Simulation summary

We ran r2SCAN+D3(BJ) on Ga4TeSeS2 in Cm (-1% equibiaxial strain in (100)) and found that its longest Te–neighbour distance in the first coordination sphere is 2.609 Å and its strain component in the direction normal to (100) is 0.566 %.

We ran r2SCAN+D3(BJ) on Sb$_{4}$Se$_{4}$TeS in #10 (-1.5% (001) biaxial strain) and found that its longest Te–neighbour distance in the first coordination sphere is 3.095 Å and its strain component in the direction normal to (001) is 1.512 %.